Computed values

SiB₂O₅ in C2; r2SCAN; bulk modulus B0 119 GPa
Mg₃₀ZnCrO₃₂ in P4/mmm; r²SCAN+U; shear modulus 122 GPa; Young's modulus E 295 GPa
CsNa₃Ga₄Sb₁₆ in Pm; r²SCAN+rVV10; decomposition energy (negative if stable) 28 meV per atom; cohesive energy (E_coh) 2.76 eV atom⁻¹
LiAlW₇Si₁₃N₂₈ in R3, temperature: 300; r2SCAN; 4-phonon to total scattering rate ratio for heat-carrying modes (phonon BTE, r2SCAN, 300 K) 2.8 %; phonon mean free path at 50% cumulative lattice thermal conductivity at 300 K (BTE, r2SCAN) 349.2 nm